## Pd6NiAl2 (010) surface (space group Fmmm, #69), 10.3 Å thick
rev-vdW-DF2 results
electronic DOS in a window of about ±0.2 eV centered on the Fermi energy: 0.724 states/eV per atom

## YbCuSb2 (101) surface (space group P4/nmm, #129), 11.7 Å thick
HSE06 results
electronic DOS in a window of about ±0.2 eV centered on the Fermi energy: 0.336 states/eV per atom

## Ra2LuMoO6 (space group Fm-3m)
MGGAC results
electronic DOS in a window of about ±0.2 eV centered on the Fermi energy: 0.413 states/eV per atom

## ZrIrCu (100) surface (space group Cmcm, #63), 6.3 Å thick
LDA results
electronic DOS in a window of about ±0.2 eV centered on the Fermi energy: 0.638 states/eV per atom

## MgY3N, thin film exposing the (10-10) face, film thickness ~8 Å, {211}-oriented with respect to the parent cubic axes, Sc in place of the outermost Y
PBEsol results
electronic DOS in a window of about ±0.2 eV centered on the Fermi energy: 1.024 states/eV per atom

## SnTe3 (100) surface (space group P4/nmm, #129), 11.0 Å thick
v2-sregTM results
remark: doubtful
electronic DOS in a window of about ±0.2 eV centered on the Fermi energy: 0.330 states/eV per atom

## SrScPd2Al (100) surface (space group I-4m2, #119), 8.5 Å thick
HSE12s+SOC results
remark: doubtful
electronic DOS in a window of about ±0.2 eV centered on the Fermi energy: 0.635 states/eV per atom

## La2InGe (110) surface (space group Amm2, #38), 9.4 Å thick
PBEsol results
electronic DOS in a window of about ±0.2 eV centered on the Fermi energy: 0.945 states/eV per atom